rocksalt-structured ZnO with substitutional In (4.17% of cation sites) and charge-compensating cation vacancies (2.08% of cation sites), zero external stress, random alloy modelled by one Zn45In2O48 SQS by r2SCAN+rVV10 → average effective coordination number of In 6.0, average bond length of In 2.160 angstrom, average effective coordination number of Zn 6.0, average bond length of Zn 2.128 angstrom, average effective coordination number of O 5.8, average bond length of O 2.129 angstrom
In-doped tetragonal (P42/nmc) ZrO2 with In on 6.25% of cation sites and compensating vacancies on 1.56% of O sites, in-plane cell vectors of the polar phase's (111) plane scaled by +2% biaxial strain, own orientation of lowest energy, one special quasi-random Zr30In2O63 cell by r2SCAN+rVV10 (remark: the tetragonal cell is distorted, and is tetragonal only on average) → average effective coordination number of In 5.7, average bond length of In 2.176 angstrom, average effective coordination number of Zr 6.5, average bond length of Zr 2.148 angstrom, average effective coordination number of O 3.3, average bond length of O 2.150 angstrom
anatase TiO2 with 2 In for Ti and 2 interstitial Li in 8 formula units, lowest arrangement found, stress-free, space group P1 by r2SCAN+rVV10 (remark: not checked against measurements) → effective CN of In atoms 5.9, maximum displacement of indium atoms from their ideal sites 0.08 angstrom, maximum displacement of oxygen atoms from their ideal sites 0.30 angstrom, average Li bond length 1.963 angstrom, smallest nearest-neighbor distance around Li 1.918 angstrom, effective CN of Li atoms 4.5
In/Nb-codoped ZrO2 in the antipolar Pbca phase, 6.25 cation% In and 6.25 cation% Nb, zero external stress, random alloy modelled by one Zr28In2Nb2O64 SQS by r2SCAN+rVV10 → average effective coordination number of In 6.8, average bond length of In 2.208 angstrom, average effective coordination number of Zr 6.8, average bond length of Zr 2.148 angstrom, average effective coordination number of Nb 6.7, average bond length of Nb 2.052 angstrom
In-doped tetragonal (P42/nmc) HfO2 with In on 6.25% of cation sites and compensating vacancies on 1.56% of O sites, zero external stress, random alloy modelled by one Hf30In2O63 SQS by r2SCAN+rVV10 (remark: the tetragonal cell is distorted, and is tetragonal only on average) → average effective coordination number of In 6.1, average bond length of In 2.185 angstrom, average effective coordination number of Hf 6.7, average bond length of Hf 2.136 angstrom, average effective coordination number of O 3.4, average bond length of O 2.138 angstrom
In/Ta-codoped HfO2 in the antipolar Pbca phase, 6.25 cation% In and 6.25 cation% Ta, zero external stress, random alloy modelled by one Hf28In2Ta2O64 SQS by r2SCAN+rVV10 → average effective coordination number of In 6.8, average bond length of In 2.202 angstrom, average effective coordination number of Hf 6.8, average bond length of Hf 2.133 angstrom, average effective coordination number of Ta 6.8, average bond length of Ta 2.051 angstrom
anatase TiO2 supercell of 8 formula units with 1 Ti replaced by In and 1 H added interstitially, most stable of the configurations tested, unstressed, monoclinic Cm by r2SCAN+rVV10 (remark: not checked against measurements) → effective CN of In atoms 5.7, maximum displacement of indium atoms from their ideal sites 0.01 angstrom, maximum displacement of oxygen atoms from their ideal sites 0.45 angstrom, average H bond length 0.979 angstrom, smallest nearest-neighbor distance around H 0.979 angstrom, effective CN of H atoms 1